Simulation summary

Calculations on Au2InGa2 (space group P63/mmc) (r2SCAN structure) with r2SCAN+SOC yield a ballistic-limit conductance per cross-sectional area, current crossing the (0001) plane of 0.427 ×10¹⁵ S/m², a ballistic-limit conductance per cross-sectional area, current crossing the (10-10) plane of 0.658 ×10¹⁵ S/m², a ballistic-limit conductance per cross-sectional area, current crossing the (11-20) plane of 0.671 ×10¹⁵ S/m² and a ballistic-limit conductance per cross-sectional area, current crossing the (10-11) plane of 0.645 ×10¹⁵ S/m².
Calculations on Cd2 Rb5 Tl11 (space group Amm2, No. 38) (at the r2SCAN equilibrium geometry, lattice constants ordered a < c < b) with hybrid DFT (HSE06) (remark: it may really have a gap in this method) yield a ballistic-limit conductance per cross-sectional area, current crossing the (001) plane of 0.0304 ×10¹⁵ S/m², a ballistic-limit conductance per cross-sectional area, current crossing the (100) plane of 0.227 ×10¹⁵ S/m², a ballistic-limit conductance per cross-sectional area, current crossing the (010) plane of 0.0414 ×10¹⁵ S/m², a ballistic-limit conductance per cross-sectional area, current crossing the (110) plane of 0.217 ×10¹⁵ S/m², a ballistic-limit conductance per cross-sectional area, current crossing the (101) plane of 0.209 ×10¹⁵ S/m² and a ballistic-limit conductance per cross-sectional area, current crossing the (011) plane of 0.0344 ×10¹⁵ S/m².
Calculations on Ir3 Mg1 Si7 (space group R-3c, No. 167) (at the r2SCAN equilibrium geometry) with DFT (r2SCAN) yield a ballistic-limit conductance per cross-sectional area, current crossing the (0001) plane of 0.270 ×10¹⁵ S/m², a ballistic-limit conductance per cross-sectional area, current crossing the (10-10) plane of 0.282 ×10¹⁵ S/m², a ballistic-limit conductance per cross-sectional area, current crossing the (11-20) plane of 0.281 ×10¹⁵ S/m² and a ballistic-limit conductance per cross-sectional area, current crossing the (10-11) plane of 0.286 ×10¹⁵ S/m².
Calculations on Al2 Pd5 Y1 (space group I4/mmm, No. 139) (at the r2SCAN equilibrium geometry) with DFT (PBEsol) yield a ballistic-limit conductance per cross-sectional area, current crossing the (001) plane of 0.242 ×10¹⁵ S/m², a ballistic-limit conductance per cross-sectional area, current crossing the (100) plane of 0.370 ×10¹⁵ S/m², a ballistic-limit conductance per cross-sectional area, current crossing the (110) plane of 0.416 ×10¹⁵ S/m², a ballistic-limit conductance per cross-sectional area, current crossing the (101) plane of 0.370 ×10¹⁵ S/m² and a ballistic-limit conductance per cross-sectional area, current crossing the (111) plane of 0.409 ×10¹⁵ S/m².
Calculations on BaMg2Ge2 (space group I4/mmm) (r2SCAN structure) with DFT (PBEsol) yield a ballistic-limit conductance per cross-sectional area, current crossing the (001) plane of 0.211 ×10¹⁵ S/m², a ballistic-limit conductance per cross-sectional area, current crossing the (100) plane of 0.172 ×10¹⁵ S/m², a ballistic-limit conductance per cross-sectional area, current crossing the (110) plane of 0.182 ×10¹⁵ S/m², a ballistic-limit conductance per cross-sectional area, current crossing the (101) plane of 0.182 ×10¹⁵ S/m² and a ballistic-limit conductance per cross-sectional area, current crossing the (111) plane of 0.186 ×10¹⁵ S/m².
Calculations on BaPdSb2 (space group Cmcm) (r2SCAN structure, axes a < c < b) with r2SCAN+SOC (remark: without dispersion, so weakly bound layers or chains may lie too far apart) yield a ballistic-limit conductance per cross-sectional area, current crossing the (001) plane of 0.309 ×10¹⁵ S/m², a ballistic-limit conductance per cross-sectional area, current crossing the (100) plane of 0.257 ×10¹⁵ S/m², a ballistic-limit conductance per cross-sectional area, current crossing the (010) plane of 0.132 ×10¹⁵ S/m², a ballistic-limit conductance per cross-sectional area, current crossing the (110) plane of 0.251 ×10¹⁵ S/m², a ballistic-limit conductance per cross-sectional area, current crossing the (101) plane of 0.298 ×10¹⁵ S/m² and a ballistic-limit conductance per cross-sectional area, current crossing the (011) plane of 0.303 ×10¹⁵ S/m².
Calculations on Al1 Pt2 (space group Pnma, No. 62) (structure optimized with r2SCAN, axes chosen so that c > a > b) with LAK yield a ballistic-limit conductance per cross-sectional area, current crossing the (111) plane of 0.474 ×10¹⁵ S/m².
With hybrid DFT (HSE06), we obtain for Os1 Si1 Ti1 (space group Ima2, No. 46) (structure optimized with r2SCAN, axes chosen so that b > a > c) a ballistic-limit conductance per cross-sectional area, current crossing the (111) plane of 0.171 ×10¹⁵ S/m².
Calculations on Al2 Li1 Rh1 (space group Fm-3m, No. 225) (at the r2SCAN equilibrium geometry) with r2SCAN+SOC yield a ballistic-limit conductance per cross-sectional area, current crossing the (001) plane of 0.892 ×10¹⁵ S/m², a ballistic-limit conductance per cross-sectional area, current crossing the (110) plane of 0.881 ×10¹⁵ S/m² and a ballistic-limit conductance per cross-sectional area, current crossing the (111) plane of 0.895 ×10¹⁵ S/m².
Calculations on Ge5 La2 Ru3 (space group Ibam, No. 72) (structure optimized with r2SCAN, axes chosen so that b > a > c) with DFT (PBEsol) yield a ballistic-limit conductance per cross-sectional area, current crossing the (111) plane of 0.116 ×10¹⁵ S/m².
With LAK, we obtain for Ba2 Mg17 (space group R-3m, No. 166) (at the r2SCAN equilibrium geometry) a ballistic-limit conductance per cross-sectional area, current crossing the (0001) plane of 0.371 ×10¹⁵ S/m², a ballistic-limit conductance per cross-sectional area, current crossing the (10-10) plane of 0.326 ×10¹⁵ S/m², a ballistic-limit conductance per cross-sectional area, current crossing the (11-20) plane of 0.324 ×10¹⁵ S/m² and a ballistic-limit conductance per cross-sectional area, current crossing the (10-11) plane of 0.337 ×10¹⁵ S/m².
With hybrid DFT (HSE06), we obtain for Pd2 Ta1 (space group Immm, No. 71) (remark: not checked against measurements) a ballistic-limit conductance per cross-sectional area, current crossing the (111) plane of 0.869 ×10¹⁵ S/m² and a ballistic conductance per area, mean over all planes of 0.776 ×10¹⁵ S/m².